formula; system; method; remark; result
gaseous CrI3; name: chromium triiodide; binary-encounter-Bethe (BEB) theory on G0W0 levels//ωB97X-D3(BJ); not checked against measurements; "electron-impact ionization rate coefficient (Maxwellian electrons, kT = 2 eV) 1e-15 m³/s; electron-impact ionization rate coefficient (Maxwellian electrons, kT = 3 eV) 7.4e-15 m³/s; electron-impact ionization rate coefficient (Maxwellian electrons, kT = 5 eV) 4.1e-14 m³/s; electron-impact ionization rate coefficient (Maxwellian electrons, kT = 10 eV) 1.8e-13 m³/s"
gaseous MgF(NH2); name: amidofluoromagnesium; binary-encounter-Bethe (BEB) theory on G0W0 levels//ωB97X-D3(BJ); not checked against measurements; "electron-impact ionization rate coefficient (Maxwellian electrons, kT = 2 eV) 2e-16 m³/s; electron-impact ionization rate coefficient (Maxwellian electrons, kT = 3 eV) 1.5e-15 m³/s; electron-impact ionization rate coefficient (Maxwellian electrons, kT = 5 eV) 9.2e-15 m³/s; electron-impact ionization rate coefficient (Maxwellian electrons, kT = 10 eV) 4.6e-14 m³/s"
gaseous P(OMe); name: methoxophosphorus; binary-encounter-Bethe (BEB) theory on G0W0 levels//ωB97X-D3(BJ); not checked against measurements; "electron-impact ionization rate coefficient (Maxwellian electrons, kT = 2 eV) 3.8e-16 m³/s; electron-impact ionization rate coefficient (Maxwellian electrons, kT = 3 eV) 2.4e-15 m³/s; electron-impact ionization rate coefficient (Maxwellian electrons, kT = 5 eV) 1.3e-14 m³/s; electron-impact ionization rate coefficient (Maxwellian electrons, kT = 10 eV) 6.2e-14 m³/s"
gaseous Ru(C4H6); name: (butadiene)ruthenium; binary-encounter-Bethe (BEB) theory on G0W0 levels//ωB97X-D3(BJ); not checked against measurements; "electron-impact ionization rate coefficient (Maxwellian electrons, kT = 2 eV) 2.3e-15 m³/s; electron-impact ionization rate coefficient (Maxwellian electrons, kT = 3 eV) 1.1e-14 m³/s; electron-impact ionization rate coefficient (Maxwellian electrons, kT = 5 eV) 4.7e-14 m³/s; electron-impact ionization rate coefficient (Maxwellian electrons, kT = 10 eV) 1.8e-13 m³/s"
gaseous BHF2; name: difluoroborane; binary-encounter-Bethe (BEB) theory on G0W0 levels//ωB97X-D3(BJ); not checked against measurements; "electron-impact ionization rate coefficient (Maxwellian electrons, kT = 2 eV) 8.8e-18 m³/s; electron-impact ionization rate coefficient (Maxwellian electrons, kT = 3 eV) 1.6e-16 m³/s; electron-impact ionization rate coefficient (Maxwellian electrons, kT = 5 eV) 2e-15 m³/s; electron-impact ionization rate coefficient (Maxwellian electrons, kT = 10 eV) 1.7e-14 m³/s"
gaseous InMe(OH2); name: aqua(methyl)indium; binary-encounter-Bethe (BEB) theory on G0W0 levels//ωB97X-D3(BJ); not checked against measurements; "electron-impact ionization rate coefficient (Maxwellian electrons, kT = 2 eV) 1.1e-15 m³/s; electron-impact ionization rate coefficient (Maxwellian electrons, kT = 3 eV) 5.3e-15 m³/s; electron-impact ionization rate coefficient (Maxwellian electrons, kT = 5 eV) 2.3e-14 m³/s; electron-impact ionization rate coefficient (Maxwellian electrons, kT = 10 eV) 9.2e-14 m³/s"
gaseous PdI; name: palladium monoiodide; binary-encounter-Bethe (BEB) theory on G0W0 levels//ωB97X-D3(BJ); not checked against measurements; "electron-impact ionization rate coefficient (Maxwellian electrons, kT = 2 eV) 8.9e-16 m³/s; electron-impact ionization rate coefficient (Maxwellian electrons, kT = 3 eV) 5.6e-15 m³/s; electron-impact ionization rate coefficient (Maxwellian electrons, kT = 5 eV) 2.8e-14 m³/s; electron-impact ionization rate coefficient (Maxwellian electrons, kT = 10 eV) 1.1e-13 m³/s"
gaseous BCl3(NCMe); name: (acetonitrile)trichloroboron; binary-encounter-Bethe (BEB) theory on G0W0 levels//ωB97X-D3(BJ); not checked against measurements; "electron-impact ionization rate coefficient (Maxwellian electrons, kT = 2 eV) 4.6e-16 m³/s; electron-impact ionization rate coefficient (Maxwellian electrons, kT = 3 eV) 4e-15 m³/s; electron-impact ionization rate coefficient (Maxwellian electrons, kT = 5 eV) 2.6e-14 m³/s; electron-impact ionization rate coefficient (Maxwellian electrons, kT = 10 eV) 1.4e-13 m³/s"
gaseous Pb(OH); name: hydroxolead; binary-encounter-Bethe (BEB) theory on G0W0 levels//ωB97X-D3(BJ); "not checked against measurements; too low, as an outer core shell is left out"; "electron-impact ionization rate coefficient (Maxwellian electrons, kT = 2 eV) 1.1e-15 m³/s; electron-impact ionization rate coefficient (Maxwellian electrons, kT = 3 eV) 4.9e-15 m³/s; electron-impact ionization rate coefficient (Maxwellian electrons, kT = 5 eV) 1.9e-14 m³/s; electron-impact ionization rate coefficient (Maxwellian electrons, kT = 10 eV) 6.8e-14 m³/s"
gaseous FeCl(CO)4; name: tetracarbonylchloroiron; binary-encounter-Bethe (BEB) theory on G0W0 levels//ωB97X-D3(BJ); not checked against measurements; "electron-impact ionization rate coefficient (Maxwellian electrons, kT = 2 eV) 4.4e-16 m³/s; electron-impact ionization rate coefficient (Maxwellian electrons, kT = 3 eV) 3.2e-15 m³/s; electron-impact ionization rate coefficient (Maxwellian electrons, kT = 5 eV) 2e-14 m³/s; electron-impact ionization rate coefficient (Maxwellian electrons, kT = 10 eV) 1.1e-13 m³/s"
gaseous IrCp(OH2); name: aqua(cyclopentadienyl)iridium; binary-encounter-Bethe (BEB) theory on G0W0 levels//ωB97X-D3(BJ); "not checked against measurements; a ground state's spin is unsure"; "electron-impact ionization rate coefficient (Maxwellian electrons, kT = 2 eV) 3.6e-15 m³/s; electron-impact ionization rate coefficient (Maxwellian electrons, kT = 3 eV) 1.6e-14 m³/s; electron-impact ionization rate coefficient (Maxwellian electrons, kT = 5 eV) 6.4e-14 m³/s; electron-impact ionization rate coefficient (Maxwellian electrons, kT = 10 eV) 2.3e-13 m³/s"
gaseous WCl5(OEt); name: pentachloro(ethoxo)tungsten; binary-encounter-Bethe (BEB) theory on Hartree-Fock orbitals with an ωB97M-V threshold; not checked against measurements; electron-impact ionization rate coefficient (Maxwellian electrons, kT = 2 eV) 3.6e-16 m³/s
gaseous MnO2Cl; name: chlorodioxomanganese; binary-encounter-Bethe (BEB) theory on Hartree-Fock orbitals with an ωB97M-V threshold; "not checked against measurements; its ionization threshold is unsure; Hartree-Fock's electronic state differs from DFT's, so it's rougher; a ground state's spin is unsure"; electron-impact ionization rate coefficient (Maxwellian electrons, kT = 2 eV) 7.8e-17 m³/s
gaseous ZnCl(OMe); name: chloro(methoxo)zinc; binary-encounter-Bethe (BEB) theory on G0W0 levels//ωB97X-D3(BJ); not checked against measurements; "electron-impact ionization rate coefficient (Maxwellian electrons, kT = 2 eV) 1.9e-16 m³/s; electron-impact ionization rate coefficient (Maxwellian electrons, kT = 3 eV) 1.8e-15 m³/s; electron-impact ionization rate coefficient (Maxwellian electrons, kT = 5 eV) 1.3e-14 m³/s; electron-impact ionization rate coefficient (Maxwellian electrons, kT = 10 eV) 7e-14 m³/s"
gaseous Pt(PMe3); name: (trimethylphosphine)platinum; binary-encounter-Bethe (BEB) theory on G0W0 levels//ωB97X-D3(BJ); not checked against measurements; "electron-impact ionization rate coefficient (Maxwellian electrons, kT = 2 eV) 2.4e-15 m³/s; electron-impact ionization rate coefficient (Maxwellian electrons, kT = 3 eV) 1.2e-14 m³/s; electron-impact ionization rate coefficient (Maxwellian electrons, kT = 5 eV) 5.4e-14 m³/s; electron-impact ionization rate coefficient (Maxwellian electrons, kT = 10 eV) 2.1e-13 m³/s"
gaseous GeH3(NCO); name: (isocyanato)germane; binary-encounter-Bethe (BEB) theory on G0W0 levels//ωB97X-D3(BJ); not checked against measurements; "electron-impact ionization rate coefficient (Maxwellian electrons, kT = 2 eV) 1.3e-16 m³/s; electron-impact ionization rate coefficient (Maxwellian electrons, kT = 3 eV) 1.3e-15 m³/s; electron-impact ionization rate coefficient (Maxwellian electrons, kT = 5 eV) 9.8e-15 m³/s; electron-impact ionization rate coefficient (Maxwellian electrons, kT = 10 eV) 5.7e-14 m³/s"
gaseous MgMe(NH2); name: amido(methyl)magnesium; binary-encounter-Bethe (BEB) theory on G0W0 levels//ωB97X-D3(BJ); not checked against measurements; "electron-impact ionization rate coefficient (Maxwellian electrons, kT = 2 eV) 4.6e-16 m³/s; electron-impact ionization rate coefficient (Maxwellian electrons, kT = 3 eV) 3.1e-15 m³/s; electron-impact ionization rate coefficient (Maxwellian electrons, kT = 5 eV) 1.7e-14 m³/s; electron-impact ionization rate coefficient (Maxwellian electrons, kT = 10 eV) 7.8e-14 m³/s"
gaseous TeH(NHtBu); name: (tert-butylamido)hydridotellurium; binary-encounter-Bethe (BEB) theory on Hartree-Fock orbitals with an ωB97M-V threshold; not checked against measurements; "electron-impact ionization rate coefficient (Maxwellian electrons, kT = 2 eV) 7.8e-16 m³/s; electron-impact ionization rate coefficient (Maxwellian electrons, kT = 3 eV) 5e-15 m³/s; electron-impact ionization rate coefficient (Maxwellian electrons, kT = 5 eV) 2.8e-14 m³/s; electron-impact ionization rate coefficient (Maxwellian electrons, kT = 10 eV) 1.3e-13 m³/s"
gaseous GeH2(NMe2)2; name: bis(dimethylamino)germane; binary-encounter-Bethe (BEB) theory on G0W0 levels//ωB97X-D3(BJ); not checked against measurements; "electron-impact ionization rate coefficient (Maxwellian electrons, kT = 2 eV) 7.3e-16 m³/s; electron-impact ionization rate coefficient (Maxwellian electrons, kT = 3 eV) 5.1e-15 m³/s; electron-impact ionization rate coefficient (Maxwellian electrons, kT = 5 eV) 3.1e-14 m³/s; electron-impact ionization rate coefficient (Maxwellian electrons, kT = 10 eV) 1.5e-13 m³/s"
gaseous Fe(CO)4(OH2); name: aquatetracarbonyliron; binary-encounter-Bethe (BEB) theory on G0W0 levels//ωB97X-D3(BJ); not checked against measurements; "electron-impact ionization rate coefficient (Maxwellian electrons, kT = 2 eV) 6.6e-16 m³/s; electron-impact ionization rate coefficient (Maxwellian electrons, kT = 3 eV) 3.9e-15 m³/s; electron-impact ionization rate coefficient (Maxwellian electrons, kT = 5 eV) 2.2e-14 m³/s; electron-impact ionization rate coefficient (Maxwellian electrons, kT = 10 eV) 1.1e-13 m³/s"
gaseous SbCl3(OH2); name: aquatrichloroantimony; binary-encounter-Bethe (BEB) theory on G0W0 levels//ωB97X-D3(BJ); not checked against measurements; "electron-impact ionization rate coefficient (Maxwellian electrons, kT = 2 eV) 3.7e-16 m³/s; electron-impact ionization rate coefficient (Maxwellian electrons, kT = 3 eV) 3.4e-15 m³/s; electron-impact ionization rate coefficient (Maxwellian electrons, kT = 5 eV) 2.4e-14 m³/s; electron-impact ionization rate coefficient (Maxwellian electrons, kT = 10 eV) 1.2e-13 m³/s"
gaseous Si(nPr)Cl; name: chloro(propyl)silicon; binary-encounter-Bethe (BEB) theory on G0W0 levels//ωB97X-D3(BJ); not checked against measurements; "electron-impact ionization rate coefficient (Maxwellian electrons, kT = 2 eV) 5e-16 m³/s; electron-impact ionization rate coefficient (Maxwellian electrons, kT = 3 eV) 3.8e-15 m³/s; electron-impact ionization rate coefficient (Maxwellian electrons, kT = 5 eV) 2.4e-14 m³/s; electron-impact ionization rate coefficient (Maxwellian electrons, kT = 10 eV) 1.2e-13 m³/s"
gaseous POCl; name: chlorooxophosphorus; binary-encounter-Bethe (BEB) theory on G0W0 levels//ωB97X-D3(BJ); not checked against measurements; "electron-impact ionization rate coefficient (Maxwellian electrons, kT = 2 eV) 1.1e-16 m³/s; electron-impact ionization rate coefficient (Maxwellian electrons, kT = 3 eV) 1.1e-15 m³/s; electron-impact ionization rate coefficient (Maxwellian electrons, kT = 5 eV) 8.6e-15 m³/s; electron-impact ionization rate coefficient (Maxwellian electrons, kT = 10 eV) 5e-14 m³/s"
gaseous SnCl(OMe); name: chloro(methoxo)tin; binary-encounter-Bethe (BEB) theory on G0W0 levels//ωB97X-D3(BJ); not checked against measurements; "electron-impact ionization rate coefficient (Maxwellian electrons, kT = 2 eV) 3.5e-16 m³/s; electron-impact ionization rate coefficient (Maxwellian electrons, kT = 3 eV) 2.9e-15 m³/s; electron-impact ionization rate coefficient (Maxwellian electrons, kT = 5 eV) 1.9e-14 m³/s; electron-impact ionization rate coefficient (Maxwellian electrons, kT = 10 eV) 9.4e-14 m³/s"